amorphous SiO2 of low density, one CH4 molecule, at one cell's bottleneck, in a ring of 9 Si and 9 O atoms, centred 2.6 Å from the nearest atom of the undisturbed glass, closest contact H to O 2.38 Å, at the transition state by r²SCAN+rVV10 (remark: the glass is a bond-switching model) -> 13th highest harmonic normal-mode frequency of the gas species with the glass network fixed 110 cm^-1
low-k organosilicate glass (SiCOH) with a 2:3 CH3:Si ratio (Si₂₇C₁₈O₄₅H₅₄ supercell), one Cl2 molecule, at one cell's lowest site, centred 2.87 Å from the nearest atom of the undisturbed glass, closest contact Cl to O 2.72 Å, at rest by r²SCAN+rVV10 (remark: the glass is a bond-switching model; for the intact gas, which may also react with the glass) -> harmonic wavenumber ν̃ of the highest-frequency guest mode in a rigid glass matrix 520 cm^-1, 2nd highest harmonic frequency of the guest (host atoms fixed) 100 cm^-1, 3rd largest harmonic wavenumber of the guest species with the host immobilized 90 cm^-1, 4th highest harmonic normal-mode frequency of the gas species with the glass network fixed 60 cm^-1, 5th highest harmonic normal-mode frequency of the gas species with the glass network fixed 40 cm^-1, 6th highest harmonic normal-mode frequency of the gas species with the glass network fixed 30 cm^-1
organosilicate glass (SiCOH) with CH3/Si = 1/3 (Si₃₀C₁₀O₅₅H₃₀ model), one Xe atom, at one cell's lowest site, centred 2.55 Å from the nearest atom of the undisturbed glass, closest contact Xe to H 3.04 Å, at rest by r²SCAN+rVV10 (remark: the glass is a bond-switching model) -> harmonic wavenumber ν̃ of the highest-frequency guest mode in a rigid glass matrix 60 cm^-1, 2nd highest harmonic frequency of the guest (host atoms fixed) 40 cm^-1, 3rd largest harmonic wavenumber of the guest species with the host immobilized 30 cm^-1